Calculated properties

crystal	space group	method	remark	result
Ag₁₀Ge₄O₁₃	#2	DFT (r2SCAN)	-	electrons per atom (filled shells, O 2p) 5.0; band centre from the valence band top (filled shells, O 2p) -3.79 eV
Fe₂Ag₅F₁₂	#12	r2SCAN+U	-	electron density of states mass 7.2 m_e; effective density of conduction states at 300 K 4.8e+20 per cm³; distance to the next conduction band of its spin 0.35 eV; hole mass 6.7 m_e; hole density of states mass 6.7 m_e; effective density of valence states at 300 K 4.4e+20 per cm³
In₅AgY₃	#189	DFT (r2SCAN)	-	interband ε2 (3 eV) 15; interband ε2 (5 eV) 5.8
TaY₃N₄	#65	DFT (r2SCAN)	-	plasma frequency 5.03 eV; rms Fermi velocity 7.67 ×10⁵ m/s; resistivity times mean free path 15.6 ×10⁻¹⁶ Ω m²; lowest plasma frequency 4.74 eV; highest plasma frequency 5.39 eV; resistivity times mean free path along best axis 14.2 ×10⁻¹⁶ Ω m²
Zn₂Ir₂RhMgY₃	#38	DFT (r2SCAN)	-	field gradient Vzz (Zn) -2.08 ×10²¹ V/m²; field gradient's asymmetry (Zn) 0.62; quadrupole coupling size (Zn) 6.13 MHz; highest NQR line (Zn) 1.73 MHz
TiMg₁₄Y	#6	DFT (r2SCAN)	metallic, and in good metals electrons carry most of the heat	bulk over shear modulus 2.06; longitudinal sound speed 5.58 km/s; transverse sound speed 3.03 km/s; mean sound speed 3.38 km/s; Debye temperature 354 K; minimum lattice thermal conductivity 0.80 W/(m K)
Ga₇ZnSr₂	#115	DFT (r2SCAN)	-	absorption of a small sphere in water (400 to 700 nm) 10 μm²/μm³; absorption of a small sphere in water (700 to 1350 nm) 5.5 μm²/μm³
C₁₀H₁₀N₂O₂S	#9	r2SCAN+rVV10 shifted to the HSE06 gap	-	onset of direct absorption at 1 per μm 4.31 eV; theoretical onset above band gap 0.00 eV; onset of direct absorption at 10 per μm 4.46 eV; direct absorption at 589 nm 0.00 per μm; efficiency of an ideal solar cell 0.5 μm thick by direct absorption 0.0 %